Calculated properties

Formula	Symmetry	Case	Theory	Remark	Result
Si2N2O (disilicon dinitride oxide)	-	lattice N atom given an initial recoil energy, sinoite structure with c < b < a, coordination 3 Si, 200-atom supercell at 0 K, recoil ≈3° away from [001], 63° from the nearest bond vector, path missing the N atom 4.8 Å ahead by 0.2 Å, one trajectory with a 61.6 eV recoil	r2SCAN meta-GGA	not checked against measurements	maximum potential energy along the trajectory relative to the perfect crystal 46.97 eV
InGaZnO4 (IGZO)	-	lattice O atom given an initial recoil energy, layered, Ga/Zn-ordered structure, axes b < a < c, bonded to 3 In and 1 Zn, 182-atom cell at 0 K, kicked about 3° off [010], 43° from pointing at a bonded neighbour, on a line that passes 0.2 Å from the O atom 3.3 Å ahead, one trajectory after a recoil of 14.3 eV	r2SCAN meta-GGA	not checked against measurements; may be off, as a trajectory didn't conserve energy well; may depend on the k-points and the cell's size	maximum potential energy along the trajectory relative to the perfect crystal 11.30 eV
SiC (silicon carbide)	F-43m	lattice C atom given an initial recoil energy, PKA coordinated by 4 Si, 184-atom supercell, 0 K, recoil direction [-0.2 -1 -0.57], 29° from the direction to a bonded neighbor, impact parameter 0.9 Å with the Si atom 1.6 Å ahead, single trajectory, PKA energy 35.7 eV	HSE06 on r2SCAN geometries	not checked against measurements	maximum potential energy along the trajectory relative to the perfect crystal 27.93 eV
HfO2 (hafnium oxide)	-	lattice O atom given an initial recoil energy, baddeleyite, monoclinic angle β = 99°, a < b < c, 3 Hf nearest neighbours, 192-atom box at 0 K, PKA kicked along [1 -0.98 0.34], 17° off the direction to a bonded neighbour, path passing 0.6 Å from the Hf atom 2.0 Å in front, single trajectory with a 42.8 eV PKA	HSE06 on r2SCAN geometries	not checked against measurements; the pseudopotentials are a few % off in the closest collision	maximum potential energy along the trajectory relative to the perfect crystal 31.73 eV
BN (boron nitride)	-	lattice B atom given an initial recoil energy, hexagonal BN structure, atom with 3 N neighbours, 192 atoms at 0 K, lattice from r2SCAN+rVV10, recoil direction [-0.54 -0.46 1 0.4] (43° from a bond), passing 0.8 Å from the B atom 5.0 Å along the path, one run with a 32.6 eV recoil	RPBE on r2SCAN geometries	not checked against measurements	maximum potential energy along the trajectory relative to the perfect crystal 25.30 eV
ordered In0.5Ga0.5As	-	lattice As atom given an initial recoil energy, CuAu-type ordered zincblende, Ga_2In_2 first-neighbour shell, 144 atoms, T = 0 K, direction [0.53 -1 -0.79] at 57° to the closest bond, passing 1.5 Å from the In atom 4.7 Å ahead, one MD run with a 11.9 eV recoil	HSE06 on r2SCAN geometries	not checked against measurements	maximum potential energy along the trajectory relative to the perfect crystal 9.97 eV
AlAs	F-43m	recoiling Al atom, bonded to 4 As, 144-atom cell at 0 K, kicked along [0.27 -0.77 1], 48° from pointing at a bonded neighbour, on a line that passes 1.0 Å from the Al atom 3.9 Å ahead, one trajectory after a recoil of 10.9 eV	r2SCAN meta-GGA	not checked against measurements	maximum potential energy along the trajectory relative to the perfect crystal 9.36 eV
InP (indium phosphide)	F-43m	lattice P atom given an initial recoil energy, PKA coordinated by 4 In, 144-atom supercell, 0 K, recoil direction [0.17 -1 0.01], 48° from the direction to a bonded neighbor, impact parameter 1.7 Å with the In atom 4.6 Å ahead, single trajectory, PKA energy 15.7 eV	r2SCAN molecular dynamics	-	PE at 38.35 fs, referenced to the perfect lattice 8.38 eV; PE at 59 fs, referenced to the perfect lattice 8.84 eV; PE at 86.68 fs, referenced to the perfect lattice 9.81 eV; PE at 129.85 fs, referenced to the perfect lattice 11.92 eV; PE at 193.33 fs, referenced to the perfect lattice 12.16 eV; PE at 291.57 fs, referenced to the perfect lattice 10.00 eV
Sb2Te3 (antimony telluride)	-	lattice Te atom given an initial recoil energy, tetradymite structure, primary knock-on with 6 Sb bonds, 140 atoms at 0 K, r2SCAN+rVV10 cell, initial momentum along [0.61 -1 0.39 -0.08], 37° from the nearest bonded neighbour, 1.6 Å impact parameter on the Te atom 4.0 Å ahead, recoil energy 20.6 eV, single run	r2SCAN molecular dynamics	-	PE at 78.21 fs, referenced to the perfect lattice 9.27 eV; PE at 117.59 fs, referenced to the perfect lattice 10.48 eV; PE at 179.64 fs, referenced to the perfect lattice 13.41 eV; PE at 262.14 fs, referenced to the perfect lattice 15.09 eV; PE at 397.14 fs, referenced to the perfect lattice 14.71 eV; PE at 592.14 fs, referenced to the perfect lattice 12.36 eV
WSe2 (tungsten diselenide)	-	lattice W atom given an initial recoil energy, 2H polytype (6 Se neighbours), 150-atom box at 0 K on the r2SCAN+rVV10 lattice, knock-on velocity parallel to [1 -0.71 -0.29 -0.73], 24° from head-on at a bonded neighbour, clearing the Se atom 2.3 Å ahead by 1.0 Å, single 27.1 eV knock-on run	r2SCAN molecular dynamics	-	PE at 9.45 fs, referenced to the perfect lattice 3.22 eV; PE at 14.04 fs, referenced to the perfect lattice 6.72 eV; PE at 19.18 fs, referenced to the perfect lattice 9.90 eV; PE at 27.89 fs, referenced to the perfect lattice 8.93 eV; PE at 43.15 fs, referenced to the perfect lattice 9.81 eV; PE at 63.25 fs, referenced to the perfect lattice 14.15 eV
GaN	P63mc	recoiling N atom, wurtzite structure, bonded to 4 Ga, 192-atom cell at 0 K, kicked along [0.45 -1 0.55 0.56], 32° from pointing at a bonded neighbour, on a line that passes 1.0 Å from the Ga atom 1.6 Å ahead, one trajectory after a recoil of 15.7 eV	r2SCAN molecular dynamics	-	PE at 2.29 fs, referenced to the perfect lattice 1.25 eV; PE at 3.83 fs, referenced to the perfect lattice 3.64 eV; PE at 5.4 fs, referenced to the perfect lattice 6.80 eV; PE at 8.04 fs, referenced to the perfect lattice 8.46 eV; PE at 11.37 fs, referenced to the perfect lattice 6.98 eV; PE at 17.4 fs, referenced to the perfect lattice 10.64 eV
AlSb	F-43m	recoiling Al atom, bonded to 4 Sb, 144-atom cell at 0 K, kicked about 3° off [110], 38° from pointing at a bonded neighbour, on a line that passes 0.2 Å from the Al atom 4.4 Å ahead, one trajectory after a recoil of 11.9 eV	r2SCAN molecular dynamics	-	PE at 3.67 fs, referenced to the perfect lattice 0.46 eV; PE at 4.92 fs, referenced to the perfect lattice 0.82 eV; PE at 7.47 fs, referenced to the perfect lattice 1.85 eV; PE at 11.6 fs, referenced to the perfect lattice 3.83 eV; PE at 16.24 fs, referenced to the perfect lattice 4.63 eV; PE at 24.18 fs, referenced to the perfect lattice 3.17 eV
GaSb	F-43m	recoiling Ga atom, bonded to 4 Sb, 144-atom cell at 0 K, kicked along [0.34 0.92 -1], 49° from pointing at a bonded neighbour, on a line that passes 1.1 Å from the Ga atom 4.2 Å ahead, one trajectory after a recoil of 6.91 eV	r2SCAN meta-GGA	not checked against measurements	maximum potential energy along the trajectory relative to the perfect crystal 6.28 eV